First-principles data

| formula | symmetry | theory | remark | result |
|---|---|---|---|---|
| Na2 Pa1 Sb2 Se6 | C2/m, monoclinic | hybrid DFT (HSE06) | - | calculated least direct gap 1.62 eV |
| Li3MnU3S8 | R-3m | hybrid DFT (HSE06) | - | calculated least direct gap 0.67 eV |
| Cr1 H18 I7 N6 | C2/m, monoclinic | hybrid DFT (HSE06) | - | calculated least direct gap 2.36 eV; calculated band gap with spin-orbit coupling 2.18 eV |
| InPuBr4 | C2/c | hybrid DFT (HSE06) | - | calculated least direct gap 2.51 eV |
| Cl3 Pm1 Y1 | C2/m, monoclinic | r²SCAN+rVV10 | 4f levels left out | calculated least direct gap 0.82 eV |
| O6 Sr1 Te1 Zr1 | P312, trigonal | hybrid DFT (HSE06) | - | calculated least direct gap 4.62 eV; calculated band gap with spin-orbit coupling 4.55 eV; calculated least direct gap with spin-orbit coupling 4.62 eV |
| Na2PdP2O7 | C2/c | DFT (r2SCAN) | - | calculated least direct gap 2.01 eV |
| Ge2 K2 O6 Th1 | C2/m, monoclinic | hybrid DFT (HSE06) | - | calculated least direct gap 5.53 eV; calculated band gap with spin-orbit coupling 5.27 eV; calculated least direct gap with spin-orbit coupling 5.49 eV |
| Cl7 Pu1 Tl4 | C2/m, monoclinic | r²SCAN+rVV10 | - | calculated least direct gap 1.05 eV; calculated band gap with spin-orbit coupling 0.92 eV |
| FeSn2F6 | P-1 | hybrid DFT (HSE06) | - | calculated least direct gap 3.86 eV; calculated band gap with spin-orbit coupling 3.82 eV |
| C₁₂H₈N₆O₂S₂ | P1̄, triclinic | hybrid DFT (HSE06) | - | calculated least direct gap 1.45 eV; calculated band gap with spin-orbit coupling 1.43 eV |
| Fe1 Li1 O6 Se2 | I4̄2d, tetragonal | hybrid DFT (HSE06) | - | calculated least direct gap 3.90 eV |
| C₈H₂₀AuClN₄O₂ | C2/c, monoclinic | hybrid DFT (HSE06) | - | calculated least direct gap 4.89 eV; calculated band gap with spin-orbit coupling 4.76 eV; calculated least direct gap with spin-orbit coupling 4.81 eV |
| K2 O4 Os1 | C2/m, monoclinic | hybrid DFT (HSE06) | - | calculated least direct gap 2.44 eV |
| Cs3Eu2Cl7 | I4/mmm | r²SCAN+rVV10 | - | calculated least direct gap 1.01 eV |
| C₂₀H₂₈Cl₂CoN₈O₁₂ | P1̄, triclinic | hybrid DFT (HSE06) | - | calculated least direct gap 4.21 eV |
| C₇H₇NO₄ | Pna2₁, orthorhombic | hybrid DFT (HSE06) | - | calculated least direct gap 3.11 eV; calculated band gap with spin-orbit coupling 3.11 eV |
| Cs2 Hf1 Tb2 Te6 | C2/m, monoclinic | hybrid DFT (HSE06) | 4f levels left out | calculated least direct gap 2.08 eV; calculated band gap with spin-orbit coupling 1.14 eV; calculated least direct gap with spin-orbit coupling 1.71 eV |
| Cs3KHg2F8 | P-3m1 | hybrid DFT (HSE06) | - | calculated least direct gap 4.84 eV; calculated band gap with spin-orbit coupling 4.69 eV; calculated least direct gap with spin-orbit coupling 4.74 eV |
| Ag1 Fe1 Ge2 O6 | C2/c, monoclinic | hybrid DFT (HSE06) | - | calculated least direct gap 3.52 eV |
| CrAm6Si2S14 | P3 | hybrid DFT (HSE06) | - | calculated least direct gap 0.14 eV |
| C₆H₇BrO₄ | P2₁, monoclinic | hybrid DFT (HSE06) | - | calculated least direct gap 5.50 eV; calculated band gap with spin-orbit coupling 5.36 eV |
| Cl1 F5 N1 Re1 | P2₁/m, monoclinic | hybrid DFT (HSE06) | - | calculated least direct gap 3.16 eV; calculated band gap with spin-orbit coupling 3.10 eV; calculated least direct gap with spin-orbit coupling 3.10 eV |
| Ba1 Ca1 O3 Pt1 | C2/m, monoclinic | hybrid DFT (HSE06) | - | calculated least direct gap 2.19 eV; calculated band gap with spin-orbit coupling 1.96 eV; calculated least direct gap with spin-orbit coupling 1.96 eV |